{"formula": "WRh3", "sg": "P63/mmc", "xc": "DFT (LDA)", "DOS near E_F (about ±0.2 eV) [states/eV per atom]": 0.751}
{"formula": "Ta2NbIr", "sg": "P4_2/mmc", "xc": "DFT (LDA)", "DOS near E_F (about ±0.2 eV) [states/eV per atom]": 0.536}
{"formula": "Ti2W3C2N3", "sg": "P3m1", "xc": "DFT-r2SCAN", "DOS near E_F (about ±0.2 eV) [states/eV per atom]": 0.266, "spin polarization ratio near the Fermi energy [%]": -70.18, "highest spin moment of any atom [μB]": 0.448}
{"formula": "InGa3PSb3", "sg": "P3m1", "xc": "DFT-HSE06", "DOS near E_F (about ±0.2 eV) [states/eV per atom]": 0.040}